DFT-r2SCAN predicts that Sc5NbN6 [C2/m] has a reflectance (450 nm) of 21 %, a reflectance (550 nm) of 12 %, a reflectance (633 nm) of 10 % and a reflectance (650 nm) of 13 %.
r2SCAN+U gives brownmillerite Ca2MnGaO5 [Pnma] a mean Bader charge (Ca) of 1.59 e, a mean Bader charge (Mn) of 1.80 e, a mean Bader charge (Ga) of 1.87 e and a mean Bader charge (O) of -1.37 e.